Task: estimate the optB86b-vdW result for NbWO4F2 (P4/mmm).
Answer: mass per unit volume 5.27 g/cm³, decomposition energy ΔEd (compound minus competing phases) 137 meV/atom and Fermi-level density of states 0.19 per eV per atom